Task: estimate the DFT-r2SCAN result for monoclinic K3Co(CN)6.
Answer: valence-band separation E_v1 − E_v2 0.00 eV